formula, symmetry, case, method, remark, result
alpha-quartz SiO₂, #154, "nitrogen–arsenic complex (NO–AsSi), ground-state configuration in each charge state", HSE, not checked against measurements, "transition level ε(+/0) measured from the VBM 1.57 eV; linear pressure coefficient of ε(+1/0) − E_VBM 30 meV/GPa; shift per unit pressure of the (+1/0) trap depth measured from the conduction band edge, EC − ET 75 meV/GPa"
rhombohedral AlF₃, -, interstitial ruthenium (Ruᵢ), HSE, a lower state may be missing; less sure for a partly filled d or f shell; the carriers may be the host's own; a charge may not be stable; the host's gap may be too narrow; the guest may have taken a host atom's site; this method missed its lab check, transition level ε(4+/3+) measured from the VBM 0.73 eV; transition level ε(4+/3+) measured down from the CBM 9.81 eV
c-BN, -, silicon dopant on a boron site (SiB), DD-RSH-CAM, this method missed its lab check, transition level ε(+/−) measured from the VBM 6.24 eV; transition level ε(+/−) measured down from the CBM 0.30 eV
alpha-CaF₂, -, "vacant fluorine site (VF), ground-state configuration in each charge state", HSE, not checked against measurements, "transition level ε(+/0) measured from the VBM 7.64 eV; linear pressure coefficient of ε(+1/0) − E_VBM 4 meV/GPa; shift per unit pressure of the (+1/0) trap depth measured from the conduction band edge, EC − ET 72 meV/GPa"